Computed values

## Zn₂ZrTiO₆ (space group C2/m), +2% biaxial strain in the (001) plane
r2SCAN results
elastic strain energy: 7.148 meV atom⁻¹
avg. in-plane stress (+ = tension): 4.551 GPa

## rock-salt aluminum nitride, +2% uniaxial strain along [111]
PBEsol+D3 results
elastic strain energy: 6.926 meV atom⁻¹
σ (uniaxial, tension positive): 13.31 GPa

## willemite-II silicon nitride (space group I4̄3d), +1.5% biaxial strain in the (111) plane
PBE results
elastic strain energy: 7.984 meV atom⁻¹
avg. in-plane stress (+ = tension): 8.532 GPa

## TlInN₂ (space group P3m1), +1% biaxial strain in the (10-10) plane
PBEsol results
elastic strain energy: 1.648 meV atom⁻¹
avg. in-plane stress (+ = tension): 1.864 GPa

## InAlSb₂ (space group P4̄m2), +1% uniaxial strain along [100]
PET-MAD-S 1.6 (machine-learned potential) results
elastic strain energy: 0.589 meV atom⁻¹
σ (uniaxial, tension positive): 0.603 GPa

## HfTi₃O₈ (space group P2/m), +2.4% biaxial strain in the (001) plane
PBE results
elastic strain energy: 12.17 meV atom⁻¹
avg. in-plane stress (+ = tension): 7.370 GPa

## MgPd₃ (space group Cmmm), -3.6% uniaxial strain along [001]
PBE results
remark: doubtful
elastic strain energy: 5.916 meV atom⁻¹

## Sc3Ga2AlN6 (space group P3m1), +1.5% biaxial strain in the (0001) plane
MACE-MPA-0 (machine-learned potential) results
elastic strain energy: 3.590 meV atom⁻¹
avg. in-plane stress (+ = tension): 2.905 GPa

## AlB₂N₃ (space group Cmc2₁), +2.4% shear strain between [010] and [001]
PBE results
elastic strain energy: 3.175 meV atom⁻¹
shear component of the stress tensor: 5.765 GPa

## wurtzite indium nitride (space group P6₃mc), +1.5% uniaxial strain along [1-100]
GFN1-xTB (tight binding) results
elastic strain energy: 1.019 meV atom⁻¹
σ (uniaxial, tension positive): 1.257 GPa

## high-temperature clinoenstatite (magnesium metasilicate) (space group C2/c), +3% biaxial strain in the (001) plane, other dimensions held
PW91 results
elastic strain energy: 10.87 meV atom⁻¹
avg. in-plane stress (+ = tension): 5.222 GPa

## W₂MoS₃Se₃, 2D slab, +1.2% uniaxial strain in its plane, at right angles to a shortest lattice vector
GFN1-xTB (tight binding) results
elastic strain energy: 1.304 meV atom⁻¹
uniaxial stress (tension positive): 1.125 N/m